Computed values

With PBEsol ΔSCF on r2SCAN+rVV10 geometries, we obtain for an O atom (bonded to O and Si of the surface) of adsorbed atomic O on low-cristobalite SiO$_2$(101) with surface fluorine at an areal density of 4.9 nm⁻² (coverage = 0.61/nm2) (remark: its lab check passed, but had no case like this; a bond of the surface opens; less sure, as electrons probably drifted into a level that the hole pulls down) a binding energy E$_b$ of the oxygen 1s level with respect to the vacuum level of the surface without adsorbates (calibrated to one measured line) of 540.12 eV and an O 1s BE shift from the substrate signal of 1.19 eV. With HSE06 ΔSCF on r2SCAN+rVV10 geometries, we obtain for an O atom (bonded to C and Si; O-C 1.42 Å, O-Si 1.64 Å) of intact adsorbed Si(OEt)4 on am-HfO$_2$ with a surface OH concentration of 6.7 per nm² (coverage = 0.84/nm2) (remark: its lab check passed, but had no case like this; one small patch, and a learned potential made the glass; a bond of the surface opens) a binding energy E$_b$ of the oxygen 1s level with respect to the vacuum level of the surface without adsorbates (calibrated to one measured line) of 536.81 eV and an O 1s BE shift from the substrate signal of 2.47 eV.